Compound; Space group; System; Theory; Remark; Result
BaZnPF; P4/nmm; (101) slab, terminated by Ba over ZnF, from the bulk band edges; r2SCAN meta-GGA; -; ionization potential (IP) 2.5 eV
CuGaSeS; I212121; Ga vacancy, in the growth that favours it most; r2SCAN with HSE06 band edges; further charges may be stable; "formation energy (charge 0, Fermi level at VBM) 2.85 eV; formation energy (charge -2, Fermi level at VBM) 3.42 eV; formation energy (charge -3, Fermi level at VBM) 4.29 eV"